With DFT-PBEsol, we obtain for a (100) slab of InGa<sub>2</sub>P<sub>3</sub> in C2/m (11.9 Å film) an E<sub>vac</sub> − E<sub>VBM</sub> of 4.6 eV.

With PBEsol+DMFT, we obtain for a neutral Ba vacancy in BaSrFe<sub>2</sub>O<sub>6</sub> in P4/mmm (40-atom cell) a max. long-lived d moment (PM state) of 3.594 Bohr magnetons and a largest instantaneous d-shell magnetic moment of 3.780 Bohr magnetons.

Calculations on Ge substituting for Al in NbRu2Al in Fm-3m (1 in 8) with r2SCAN+rVV10+SOC yield an average DOS within approximately ±0.4 eV of the Fermi level of 0.294 states/eV per atom.

With DFT-r2SCAN, we obtain for a Mn-on-Hf substitution in HfTi<sub>4</sub>Al<sub>2</sub>C<sub>3</sub> in R3m (1 in 4) a lattice constant a of 3.086 Å, a c-axis length of 48.82 Å, an average bond length at the dopant site (3 nearest neighbors) of 2.075 Å and a volume change per atom of -1.824 %.

Calculations on an In-on-Sn substitution (next to 2 Si and 2 Sn) in Sn<sub>4</sub>Ge<sub>3</sub>Si<sub>9</sub> in Pm (1 in 8) with DFT-r2SCAN yield a ΔE<sub>sub</sub> of 0.3 eV.

Calculations on Ca substituting for La (7-fold site) in La3BiO7 in Cmcm (1 in 12) with r2SCAN+D3(BJ) yield a total magnetic moment per cell of 1 Bohr magnetons and a largest local magnetic moment (spin contribution) of 0.725 Bohr magnetons.

With r2SCAN+rVV10, we obtain for a (110) slab of LaSb in P4/mmm (8.8 Å film) (remark: doubtful) an average DOS within approximately ±0.2 eV of the Fermi level of 0.426 states/eV per atom.

With DFT-PBEsol, we obtain for the (001) surface of Mg2GeO4 in Fddd (8.1 Å film) a surface energy γ of 1.1 J m⁻².